Task: estimate the GGA-PBEsol result for a substitutional gold impurity at the chromium site (Au_{Cr}) in L12 CrPt3 (substituted fraction x = 1/8).
Answer: N(E) within ~0.4 eV of EF 1.093 states/eV per atom, spin polarization around the Fermi energy 53.27 %, net spin magnetisation per cell 17.21 μB and maximum atom-resolved spin moment 2.748 μB

Task: estimate the HISS result for the (101) facet of PtTe (P4_2/mmc) (film thickness 10.2 Å).
Answer: calculated minimum direct energy gap 1.086 eV

Task: estimate the PET-MAD-S 1.6 (machine-learned potential) result for NaAgZnCdIn2S6 (Pm).
Answer: heat of formation -0.8 eV atom⁻¹

Task: estimate the PET-OMat-S (machine-learned potential) result for Nb4RuTa4 (I4/mmm).
Answer: heat of formation -0.1 eV atom⁻¹